Relaxed structures from a DFT study of Ga at the Σ13 (431)[-111] symmetric tilt grain boundary in bcc Mo

They can include metastable forms and reference structures, such as a clean host or a free molecule. Learned potentials proposed many of the starting structures, and made any amorphous part.

A periodic cell (GaMo159), relaxed in r2SCAN with the first 24 atoms held:
160
Lattice="10.9146 0 0 -4.5478 9.2756 0 0 0 25.2111" pbc="T T T"
Mo 1.447 1.663 0.618
Mo 4.175 1.663 0.618
Mo 6.904 1.663 0.618
Mo 9.633 1.663 0.618
Mo -2.049 4.208 0.898
Mo 0.68 4.208 0.898
Mo 3.409 4.208 0.898
Mo 6.138 4.208 0.898
Mo -2.865 6.838 1.715
Mo -0.137 6.838 1.715
Mo 2.592 6.838 1.715
Mo 5.321 6.838 1.715
Mo -0.591 2.2 23.496
Mo 2.138 2.2 23.496
Mo 4.866 2.2 23.496
Mo 7.595 2.2 23.496
Mo -4.323 8.845 24.313
Mo -1.594 8.845 24.313
Mo 1.135 8.845 24.313
Mo 3.864 8.845 24.313
Mo -0.827 6.301 24.593
Mo 1.902 6.301 24.593
Mo 4.63 6.301 24.593
Mo 7.359 6.301 24.593
Mo -3.891 9.244 2.333
Mo -1.162 9.244 2.336
Mo 1.566 9.243 2.334
Mo 4.295 9.244 2.33
Mo -0.264 2.519 2.946
Mo 2.466 2.519 2.945
Mo 5.194 2.519 2.945
Mo 7.923 2.519 2.948
Mo -1.117 4.982 3.458
Mo 1.611 4.978 3.46
Mo 4.339 4.977 3.455
Mo 7.067 4.976 3.46
Mo -2.049 7.48 4.162
Mo 0.678 7.484 4.167
Mo 3.411 7.479 4.153
Mo 6.129 7.484 4.168
Mo 1.586 0.712 4.778
Mo 4.312 0.711 4.775
Mo 7.043 0.711 4.77
Mo 9.77 0.711 4.778
Mo 0.659 3.212 5.379
Mo 3.399 3.205 5.389
Mo 6.116 3.216 5.381
Mo 8.848 3.213 5.381
Mo -0.223 5.695 5.971
Mo 2.514 5.692 5.962
Mo 5.239 5.701 5.968
Mo 7.968 5.698 5.971
Mo -3.874 8.213 6.636
Mo -1.157 8.213 6.641
Mo 1.578 8.204 6.607
Mo 4.293 8.218 6.652
Mo -0.207 1.425 7.232
Mo 2.515 1.429 7.232
Mo 7.969 1.434 7.224
Mo 5.267 1.399 7.258
Mo -1.132 3.936 7.836
Mo 1.59 3.923 7.832
Mo 4.322 3.929 7.837
Mo 7.044 3.935 7.837
Mo -2.054 6.431 8.448
Mo 3.408 6.408 8.431
Mo 6.141 6.436 8.445
Mo 0.7 6.458 8.445
Mo 5.239 8.941 9.144
Mo -2.974 8.938 9.153
Mo -0.267 8.929 9.157
Ga 2.502 8.92 9.194
Mo 0.718 2.122 9.668
Mo 3.435 2.121 9.664
Mo 8.875 2.092 9.658
Mo 6.159 2.154 9.676
Mo -0.216 4.658 10.271
Mo 2.521 4.665 10.28
Mo 5.242 4.679 10.288
Mo 7.973 4.677 10.279
Mo 4.171 7.14 10.85
Mo 1.456 7.036 10.915
Mo -1.25 7.071 10.893
Mo 6.943 7.075 10.887
Mo -0.212 0.438 11.722
Mo 2.498 0.427 11.716
Mo 5.261 0.421 11.659
Mo 7.987 0.459 11.77
Mo -1.007 2.972 11.981
Mo 1.728 2.971 11.99
Mo 4.453 2.972 11.993
Mo 7.181 2.989 11.994
Mo -3.291 7.596 13.222
Mo -0.563 7.604 13.222
Mo 2.164 7.6 13.227
Mo 4.889 7.583 13.207
Mo 0.212 5.065 13.492
Mo 2.937 5.057 13.511
Mo 5.661 5.058 13.512
Mo 8.399 5.059 13.508
Mo 1.023 2.427 14.316
Mo 3.758 2.426 14.319
Mo 6.488 2.432 14.32
Mo 9.214 2.432 14.313
Mo 2.048 0.021 14.931
Mo 4.782 0.024 14.925
Mo 7.514 0.024 14.933
Mo 10.231 0.014 14.917
Mo -1.572 6.749 15.546
Mo 3.883 6.749 15.545
Mo 6.611 6.75 15.547
Mo 1.156 6.753 15.548
Mo -0.714 4.292 16.062
Mo 2.01 4.29 16.056
Mo 4.741 4.289 16.063
Mo 7.472 4.29 16.059
Mo 0.212 1.785 16.76
Mo 2.941 1.785 16.761
Mo 5.671 1.785 16.764
Mo 8.4 1.785 16.761
Mo -3.421 8.56 17.375
Mo -0.69 8.559 17.377
Mo 2.038 8.559 17.379
Mo 4.767 8.56 17.376
Mo -2.496 6.057 17.98
Mo 0.233 6.055 17.982
Mo 2.962 6.056 17.98
Mo 5.69 6.056 17.98
Mo -1.615 3.569 18.571
Mo 1.114 3.568 18.572
Mo 3.841 3.569 18.571
Mo 6.571 3.569 18.573
Mo 2.048 1.057 19.241
Mo 4.776 1.058 19.242
Mo 7.506 1.058 19.242
Mo 10.234 1.058 19.242
Mo -1.619 7.847 19.832
Mo 1.11 7.847 19.832
Mo 3.839 7.846 19.833
Mo 6.567 7.847 19.833
Mo -0.696 5.344 20.434
Mo 2.033 5.343 20.435
Mo 4.761 5.344 20.435
Mo 7.49 5.343 20.435
Mo 0.22 2.841 21.049
Mo 2.948 2.841 21.051
Mo 5.677 2.841 21.05
Mo 8.406 2.841 21.051
Mo 1.151 0.336 21.756
Mo 3.879 0.337 21.756
Mo 6.608 0.337 21.755
Mo 9.336 0.337 21.755
Mo -2.54 7.154 22.267
Mo 0.188 7.154 22.266
Mo 2.916 7.154 22.267
Mo 5.645 7.154 22.267
Mo -1.62 4.605 22.88
Mo 1.108 4.607 22.881
Mo 3.838 4.605 22.88
Mo 6.567 4.606 22.881

A slab (GaMo159), relaxed in r2SCAN with the first 24 atoms held:
160
Lattice="10.9146 0 0 -4.5478 9.2756 0 0 0 36.94" pbc="T T F"
Mo -0.585 2.224 16.757
Mo 2.144 2.224 16.757
Mo 4.873 2.224 16.757
Mo 7.601 2.224 16.757
Mo -4.319 8.871 17.565
Mo -1.59 8.871 17.565
Mo 1.139 8.871 17.565
Mo 3.868 8.871 17.565
Mo -0.819 6.332 17.856
Mo 1.911 6.332 17.856
Mo 4.639 6.332 17.856
Mo 7.368 6.332 17.856
Mo 1.452 1.682 19.084
Mo 4.18 1.682 19.084
Mo 6.909 1.682 19.084
Mo 9.638 1.682 19.084
Mo -2.052 4.222 19.363
Mo 0.677 4.222 19.363
Mo 3.405 4.222 19.363
Mo 6.134 4.222 19.363
Mo -2.862 6.845 20.187
Mo -0.134 6.845 20.187
Mo 2.595 6.845 20.187
Mo 5.324 6.845 20.187
Mo -3.421 7.45 6.495
Mo -0.692 7.45 6.495
Mo 2.036 7.45 6.495
Mo 4.765 7.45 6.495
Mo 0.18 5.03 7.018
Mo 2.909 5.03 7.018
Mo 5.638 5.03 7.018
Mo 8.366 5.03 7.018
Mo 1.142 2.528 7.618
Mo 3.87 2.528 7.618
Mo 6.599 2.528 7.618
Mo 9.328 2.528 7.618
Mo 2.034 0.053 8.11
Mo 4.763 0.053 8.11
Mo 7.491 0.053 8.11
Mo 10.22 0.053 8.11
Mo -1.567 6.814 8.77
Mo 1.162 6.814 8.77
Mo 3.891 6.814 8.77
Mo 6.619 6.814 8.77
Mo -0.679 4.312 9.372
Mo 2.049 4.312 9.372
Mo 4.778 4.312 9.372
Mo 7.507 4.312 9.372
Mo 0.264 1.813 9.998
Mo 2.992 1.813 9.998
Mo 5.721 1.813 9.998
Mo 8.45 1.813 9.998
Mo -3.394 8.61 10.602
Mo -0.666 8.611 10.602
Mo 2.063 8.611 10.602
Mo 4.792 8.61 10.602
Mo -2.492 6.098 11.257
Mo 0.237 6.098 11.257
Mo 2.966 6.098 11.256
Mo 5.694 6.098 11.257
Mo -1.597 3.588 11.849
Mo 1.131 3.588 11.849
Mo 3.86 3.588 11.849
Mo 6.589 3.588 11.849
Mo 2.064 1.084 12.498
Mo 4.792 1.084 12.498
Mo 7.521 1.084 12.498
Mo 10.249 1.084 12.498
Mo -1.613 7.887 13.09
Mo 1.116 7.887 13.09
Mo 3.844 7.887 13.09
Mo 6.573 7.887 13.09
Mo -0.674 5.38 13.701
Mo 2.055 5.38 13.701
Mo 4.783 5.38 13.701
Mo 7.512 5.38 13.701
Mo 0.237 2.874 14.312
Mo 2.966 2.874 14.312
Mo 5.694 2.874 14.312
Mo 8.423 2.874 14.312
Mo 1.164 0.369 15.007
Mo 3.893 0.369 15.008
Mo 6.621 0.369 15.008
Mo 9.35 0.369 15.008
Mo -2.529 7.183 15.521
Mo 0.2 7.183 15.522
Mo 2.928 7.183 15.522
Mo 5.657 7.183 15.521
Mo -1.609 4.632 16.149
Mo 1.12 4.633 16.149
Mo 3.849 4.631 16.149
Mo 6.577 4.632 16.148
Mo -3.887 9.254 20.788
Mo -1.164 9.257 20.798
Mo 1.567 9.255 20.792
Mo 4.297 9.257 20.799
Mo -0.262 2.533 21.414
Mo 2.466 2.532 21.417
Mo 5.194 2.532 21.416
Mo 7.921 2.533 21.414
Mo -1.116 4.99 21.931
Mo 1.613 4.992 21.932
Mo 4.34 4.993 21.933
Mo 7.07 4.99 21.934
Mo -2.044 7.496 22.629
Mo 0.686 7.495 22.63
Mo 3.411 7.492 22.625
Mo 6.144 7.495 22.628
Mo 1.585 0.728 23.245
Mo 4.321 0.726 23.239
Mo 7.045 0.728 23.239
Mo 9.773 0.721 23.228
Mo 3.383 3.232 23.848
Mo 6.108 3.232 23.847
Mo 8.842 3.227 23.85
Mo 0.654 3.232 23.852
Mo -0.22 5.704 24.442
Mo 5.236 5.705 24.444
Mo 7.965 5.703 24.442
Mo 2.508 5.706 24.45
Mo -3.877 8.207 25.094
Mo -1.149 8.206 25.087
Mo 1.581 8.204 25.09
Mo 4.314 8.219 25.09
Mo -0.221 1.447 25.696
Mo 2.505 1.44 25.677
Mo 5.224 1.447 25.691
Mo 7.96 1.443 25.678
Mo -1.134 3.961 26.332
Mo 1.606 3.957 26.331
Mo 4.325 3.953 26.336
Mo 7.056 3.959 26.332
Mo 0.703 6.434 26.945
Mo 3.443 6.434 26.943
Mo 6.162 6.436 26.945
Mo -2.011 6.427 26.953
Mo -2.951 8.921 27.569
Mo -0.235 8.932 27.558
Mo 2.498 8.931 27.563
Mo 5.223 8.934 27.571
Mo 0.669 2.142 28.105
Mo 3.385 2.16 28.196
Mo 6.157 2.162 28.164
Mo 8.86 2.157 28.164
Mo -0.205 4.613 28.834
Mo 2.507 4.708 28.811
Mo 5.209 4.666 28.834
Mo 7.936 4.68 28.826
Mo -1.141 7.149 29.326
Mo 1.579 7.153 29.31
Mo 4.334 7.172 29.331
Mo 7.026 7.151 29.315
Mo 2.493 0.323 29.907
Mo 5.185 0.376 29.913
Mo 7.891 0.386 29.925
Mo 10.693 0.438 29.909
Mo -1.228 2.813 30.417
Mo 4.307 2.78 30.427
Mo 7.023 2.791 30.446
Ga 1.546 2.826 30.561

A slab (GaMo159), relaxed in r2SCAN with the first 24 atoms held:
160
Lattice="10.9146 0 0 -4.5478 9.2756 0 0 0 36.94" pbc="T T F"
Mo -0.585 2.224 16.757
Mo 2.144 2.224 16.757
Mo 4.873 2.224 16.757
Mo 7.601 2.224 16.757
Mo -4.319 8.871 17.565
Mo -1.59 8.871 17.565
Mo 1.139 8.871 17.565
Mo 3.868 8.871 17.565
Mo -0.819 6.332 17.856
Mo 1.911 6.332 17.856
Mo 4.639 6.332 17.856
Mo 7.368 6.332 17.856
Mo 1.452 1.682 19.084
Mo 4.18 1.682 19.084
Mo 6.909 1.682 19.084
Mo 9.638 1.682 19.084
Mo -2.052 4.222 19.363
Mo 0.677 4.222 19.363
Mo 3.405 4.222 19.363
Mo 6.134 4.222 19.363
Mo -2.862 6.845 20.187
Mo -0.134 6.845 20.187
Mo 2.595 6.845 20.187
Mo 5.324 6.845 20.187
Mo -3.418 7.455 6.495
Mo -0.69 7.455 6.495
Mo 2.039 7.455 6.495
Mo 4.767 7.455 6.495
Mo 0.183 5.035 7.018
Mo 2.912 5.035 7.018
Mo 5.64 5.035 7.018
Mo 8.369 5.035 7.018
Mo 1.145 2.533 7.618
Mo 3.873 2.533 7.618
Mo 6.602 2.533 7.618
Mo 9.331 2.533 7.618
Mo 2.037 0.058 8.11
Mo 4.765 0.058 8.11
Mo 7.494 0.058 8.11
Mo 10.223 0.058 8.11
Mo -1.564 6.819 8.77
Mo 1.165 6.819 8.77
Mo 3.893 6.819 8.77
Mo 6.622 6.819 8.77
Mo -0.677 4.316 9.373
Mo 2.052 4.317 9.373
Mo 4.78 4.316 9.373
Mo 7.509 4.316 9.373
Mo 0.266 1.817 9.999
Mo 2.995 1.817 9.999
Mo 5.723 1.817 9.999
Mo 8.452 1.817 9.999
Mo -3.392 8.614 10.602
Mo -0.664 8.614 10.602
Mo 2.065 8.614 10.602
Mo 4.794 8.614 10.602
Mo -2.49 6.102 11.257
Mo 0.239 6.102 11.257
Mo 2.967 6.102 11.257
Mo 5.696 6.102 11.257
Mo -1.595 3.592 11.849
Mo 1.133 3.591 11.85
Mo 3.862 3.591 11.849
Mo 6.591 3.591 11.85
Mo 2.065 1.087 12.499
Mo 4.794 1.087 12.498
Mo 7.522 1.087 12.499
Mo 10.251 1.087 12.498
Mo -1.612 7.89 13.091
Mo 1.117 7.889 13.09
Mo 3.846 7.89 13.09
Mo 6.574 7.889 13.09
Mo -0.673 5.382 13.701
Mo 2.056 5.382 13.701
Mo 4.785 5.382 13.701
Mo 7.514 5.383 13.701
Mo 0.237 2.876 14.312
Mo 2.966 2.876 14.312
Mo 5.695 2.877 14.312
Mo 8.424 2.876 14.312
Mo 1.165 0.371 15.007
Mo 3.894 0.371 15.007
Mo 6.622 0.371 15.007
Mo 9.351 0.371 15.007
Mo -2.528 7.185 15.521
Mo 0.201 7.184 15.522
Mo 2.929 7.184 15.521
Mo 5.658 7.184 15.522
Mo -1.609 4.634 16.149
Mo 1.121 4.632 16.149
Mo 6.578 4.631 16.149
Mo 3.85 4.634 16.151
Mo -3.891 9.255 20.789
Mo -1.163 9.253 20.793
Mo 1.566 9.255 20.79
Mo 4.294 9.255 20.791
Mo -0.265 2.531 21.416
Mo 2.464 2.53 21.416
Mo 5.193 2.532 21.417
Mo 7.922 2.531 21.419
Mo -1.117 4.991 21.931
Mo 1.613 4.991 21.931
Mo 4.339 4.99 21.93
Mo 7.071 4.99 21.928
Mo -2.051 7.499 22.634
Mo 0.688 7.494 22.629
Mo 3.41 7.498 22.628
Mo 6.137 7.492 22.622
Mo 1.588 0.726 23.24
Mo 4.32 0.726 23.237
Mo 7.048 0.727 23.237
Mo 9.778 0.724 23.24
Mo 0.651 3.234 23.847
Mo 8.835 3.235 23.849
Mo 3.379 3.231 23.851
Mo 6.104 3.236 23.853
Mo -0.22 5.705 24.435
Mo 2.514 5.7 24.446
Mo 5.242 5.714 24.439
Mo 7.964 5.706 24.443
Mo -3.879 8.214 25.104
Mo -1.147 8.207 25.078
Mo 1.575 8.213 25.095
Mo 4.308 8.209 25.092
Mo -0.234 1.447 25.677
Mo 2.499 1.446 25.668
Mo 5.229 1.445 25.679
Mo 7.956 1.449 25.679
Mo -1.131 3.953 26.338
Mo 1.595 3.961 26.332
Mo 7.049 3.961 26.342
Mo 4.327 3.954 26.35
Mo -2.016 6.429 26.938
Mo 0.709 6.438 26.933
Mo 3.445 6.434 26.942
Mo 6.157 6.433 26.949
Mo -2.97 8.922 27.517
Mo -0.261 8.94 27.572
Mo 2.499 8.936 27.56
Mo 5.216 8.947 27.574
Mo 0.716 2.136 28.172
Mo 6.152 2.148 28.169
Mo 3.416 2.157 28.155
Mo 8.877 2.174 28.168
Mo -0.243 4.667 28.819
Mo 2.465 4.679 28.837
Mo 7.923 4.689 28.826
Mo 5.206 4.683 28.852
Mo -1.134 7.142 29.294
Mo 1.592 7.154 29.319
Mo 4.319 7.165 29.318
Mo 7.068 7.186 29.322
Mo 5.208 0.325 29.888
Mo 7.914 0.382 29.94
Mo 10.619 0.436 29.91
Ga 2.459 0.292 30.156
Mo 4.22 2.721 30.414
Mo -1.174 2.835 30.447
Mo 1.516 2.849 30.427
Mo 7.021 2.773 30.43

A slab (GaMo160), relaxed in r2SCAN with the first 24 atoms held:
161
Lattice="10.9146 0 0 -4.5478 9.2756 0 0 0 36.94" pbc="T T F"
Mo -0.585 2.224 16.757
Mo 2.144 2.224 16.757
Mo 4.873 2.224 16.757
Mo 7.601 2.224 16.757
Mo -4.319 8.871 17.565
Mo -1.59 8.871 17.565
Mo 1.139 8.871 17.565
Mo 3.868 8.871 17.565
Mo -0.819 6.332 17.856
Mo 1.911 6.332 17.856
Mo 4.639 6.332 17.856
Mo 7.368 6.332 17.856
Mo 1.452 1.682 19.084
Mo 4.18 1.682 19.084
Mo 6.909 1.682 19.084
Mo 9.638 1.682 19.084
Mo -2.052 4.222 19.363
Mo 0.677 4.222 19.363
Mo 3.405 4.222 19.363
Mo 6.134 4.222 19.363
Mo -2.862 6.845 20.187
Mo -0.134 6.845 20.187
Mo 2.595 6.845 20.187
Mo 5.324 6.845 20.187
Mo -3.417 7.457 6.494
Mo -0.689 7.457 6.494
Mo 2.04 7.457 6.494
Mo 4.769 7.457 6.494
Mo 0.184 5.037 7.016
Mo 2.913 5.037 7.016
Mo 5.641 5.037 7.016
Mo 8.37 5.037 7.016
Mo 1.146 2.535 7.617
Mo 3.874 2.535 7.617
Mo 6.603 2.535 7.617
Mo 9.332 2.535 7.617
Mo 2.038 0.06 8.109
Mo 4.766 0.06 8.109
Mo 7.495 0.06 8.109
Mo 10.224 0.06 8.109
Mo -1.563 6.821 8.769
Mo 1.166 6.821 8.769
Mo 3.894 6.821 8.768
Mo 6.623 6.821 8.768
Mo -0.676 4.319 9.371
Mo 2.053 4.319 9.371
Mo 4.781 4.319 9.371
Mo 7.51 4.319 9.371
Mo 0.267 1.819 9.998
Mo 2.996 1.819 9.998
Mo 5.724 1.819 9.998
Mo 8.453 1.819 9.998
Mo -3.391 8.616 10.601
Mo -0.663 8.616 10.601
Mo 2.066 8.616 10.601
Mo 4.795 8.616 10.601
Mo -2.489 6.103 11.256
Mo 0.24 6.103 11.256
Mo 2.968 6.103 11.256
Mo 5.697 6.103 11.256
Mo -1.595 3.593 11.848
Mo 1.134 3.593 11.848
Mo 3.863 3.593 11.849
Mo 6.591 3.593 11.849
Mo 2.066 1.088 12.498
Mo 4.794 1.088 12.498
Mo 7.523 1.088 12.498
Mo 10.252 1.088 12.498
Mo -1.611 7.891 13.09
Mo 1.118 7.891 13.09
Mo 3.846 7.891 13.09
Mo 6.575 7.891 13.09
Mo -0.672 5.383 13.7
Mo 2.056 5.384 13.7
Mo 4.785 5.383 13.7
Mo 7.514 5.383 13.7
Mo 0.238 2.877 14.311
Mo 2.967 2.877 14.311
Mo 5.696 2.877 14.311
Mo 8.424 2.877 14.312
Mo 1.165 0.372 15.007
Mo 3.894 0.371 15.007
Mo 6.622 0.371 15.007
Mo 9.351 0.372 15.007
Mo -2.528 7.185 15.521
Mo 0.201 7.184 15.522
Mo 2.929 7.185 15.521
Mo 5.658 7.185 15.521
Mo -1.608 4.633 16.149
Mo 1.121 4.633 16.148
Mo 3.849 4.633 16.147
Mo 6.578 4.633 16.148
Mo -3.891 9.256 20.793
Mo -1.162 9.256 20.794
Mo 1.565 9.257 20.796
Mo 4.295 9.255 20.792
Mo -0.265 2.532 21.414
Mo 2.466 2.533 21.416
Mo 5.193 2.533 21.415
Mo 7.921 2.533 21.415
Mo -1.118 4.992 21.931
Mo 1.61 4.993 21.932
Mo 4.34 4.993 21.93
Mo 7.067 4.992 21.928
Mo -2.046 7.499 22.63
Mo 0.682 7.497 22.629
Mo 3.409 7.498 22.63
Mo 6.139 7.498 22.629
Mo 1.588 0.728 23.239
Mo 4.317 0.727 23.241
Mo 7.044 0.726 23.234
Mo 9.772 0.73 23.238
Mo 0.654 3.235 23.847
Mo 3.381 3.232 23.845
Mo 8.835 3.237 23.845
Mo 6.106 3.234 23.851
Mo -0.222 5.709 24.441
Mo 2.509 5.707 24.443
Mo 5.233 5.708 24.441
Mo 7.961 5.71 24.44
Mo -3.885 8.213 25.089
Mo -1.155 8.211 25.094
Mo 1.573 8.211 25.099
Mo 4.305 8.213 25.092
Mo -0.225 1.445 25.684
Mo 2.5 1.445 25.685
Mo 5.224 1.448 25.684
Mo 7.953 1.443 25.693
Mo -1.143 3.949 26.318
Mo 1.602 3.956 26.323
Mo 4.315 3.961 26.346
Mo 7.041 3.961 26.336
Mo -2.034 6.447 26.931
Mo 0.706 6.438 26.937
Mo 3.433 6.447 26.947
Mo 6.158 6.443 26.938
Mo -2.96 8.929 27.576
Mo -0.234 8.932 27.584
Mo 2.495 8.946 27.566
Mo 5.226 8.941 27.575
Mo 8.861 2.148 28.155
Mo 0.694 2.156 28.172
Mo 3.42 2.159 28.171
Mo 6.148 2.158 28.175
Mo -0.303 4.636 28.715
Mo 5.191 4.68 28.828
Mo 7.903 4.67 28.803
Mo 2.484 4.68 28.873
Mo 4.314 7.16 29.329
Mo 7.045 7.15 29.317
Mo -1.13 7.127 29.384
Mo 1.589 7.151 29.371
Mo 2.452 0.345 29.929
Mo 5.155 0.381 29.934
Mo 7.917 0.394 29.918
Mo 10.632 0.421 29.939
Mo 7.053 2.818 30.435
Mo 1.58 2.82 30.483
Mo 4.272 2.792 30.451
Mo -1.135 2.89 30.467
Ga 0.649 5.285 31.04
